DFT results

Compound & System & Theory & Remark & Result \\
\hline
cubic In$_2$O$_3$ (space group Ia-3) in which Al replaces 3.12% of the In atoms (9.5×10²⁰ cm⁻³) & uncharged dopants in a regular array, each next to 6 oxygen atoms, r2SCAN lattice as before doping, point symmetry -3 at the dopant, SOC ignored & LAK on r2SCAN geometries & not checked against measurements & computed band gap of the undoped host 1.913 eV \\
tin-doped R3m InGaZnO$_4$ with a dopant concentration of 1.4×10²¹ cm⁻³ (11.1% of the zinc sites) & crystalline, Ga and Zn in distinct layers, ordered neutral dopants, lattice constants fixed at pristine r2SCAN values, SOC neglected & LAK on r2SCAN geometries & not checked against measurements & computed band gap of the undoped host 1.981 eV \\
Si:In (Fd-3m, [In] = 9.2×10²⁰ cm⁻³, 1.85% of Si sites) & neutral dopants in a periodic supercell, undoped r2SCAN lattice parameters, without SOC & HSE06 on r2SCAN geometries & not checked against measurements & computed band gap of the undoped host 1.149 eV \\
GaN:Zn (P63mc, [Zn] = 1.2×10²¹ cm⁻³, 2.78% of Ga sites) & neutral dopants in a periodic supercell, undoped r2SCAN lattice parameters, without SOC & HSE06 on r2SCAN geometries & not checked against measurements & computed band gap of the undoped host 3.199 eV \\
4H-SiC (space group P6₃mc) in which N replaces 2.78% of the C atoms (1.3×10²¹ cm⁻³) & ordered array of neutral impurities on hexagonal (h) sites, 4 nearest-neighbor Si, pure host's r2SCAN lattice, local symmetry 3m, spin-orbit coupling neglected & HSE06 on r2SCAN geometries & not checked against measurements & computed band gap of the undoped host 3.137 eV \\
Ge:As (Fd-3m, [As] = 8.1×10²⁰ cm⁻³, 1.85% of Ge sites) & periodic arrangement of neutral dopant atoms, undoped bulk r2SCAN cell dimensions, without spin-orbit coupling, E$_{CBM}$ evaluated at L & r²SCAN & not checked against measurements; the band edge that is followed isn't the host's outermost in this method & computed band gap of the undoped host 0.448 eV \\
Zr-doped SnO$_2$ (P42/mnm, 6.25% of Sn sites substituted, 1.7×10²¹ cm⁻³) & neutral dopants in a periodic supercell, undoped r2SCAN lattice parameters, without SOC & TASK on r2SCAN geometries & not checked against measurements & computed band gap of the undoped host 2.658 eV; computed gap between the doped cell's filled and empty bands (at the sampled k-points) 2.943 eV \\
4H-SiC (P63mc) with Sb on 1.56% of the Si sites (7.6×10²⁰ cm⁻³) & periodic array of neutral dopants, site beside 4 C (hexagonal), at the undoped r2SCAN lattice, site symmetry 3m, no spin-orbit coupling & r²SCAN & not checked against measurements & computed band gap of the undoped host 2.605 eV \\
tetragonal SnO$_2$ (P42/mnm) doped with 5.7×10²⁰ cm⁻³ Ce (2.08% of the Sn sites) & neutral dopants in a periodic supercell, undoped r2SCAN lattice parameters, without SOC & r²SCAN & not checked against measurements & computed band gap of the undoped host 1.787 eV; computed gap between the doped cell's filled and empty bands (at the sampled k-points) 1.916 eV \\
4H-SiC (P63mc) at a substitutional Ge doping level of 7.6×10²⁰/cm³ (1.56% of Si lattice sites) & ordered array of neutral impurities on hexagonal (h) sites, 4 nearest-neighbor C, pure host's r2SCAN lattice, local symmetry 3m, spin-orbit coupling neglected & LAK on r2SCAN geometries & not checked against measurements & computed band gap of the undoped host 3.008 eV \\
WS$_2$ (2H polytype, P63/mmc) containing 5.7×10²⁰ Br atoms per cm³ on 1.56% of its S lattice sites & periodically doped bulk layered solid, neutral dopants, cell held at the pristine r2SCAN+rVV10 size and shape, no spin-orbit interaction & r2SCAN on r2SCAN+rVV10 geometries & not checked against measurements & computed band gap of the undoped host 1.149 eV \\
SnO2 (P42/mnm) with Nb on 6.25% of the Sn sites (1.7×10²¹ cm⁻³) & periodic array of neutral dopants, at the undoped r2SCAN lattice, no spin-orbit coupling & HSE06 on r2SCAN geometries & not checked against measurements & computed band gap of the undoped host 2.827 eV \\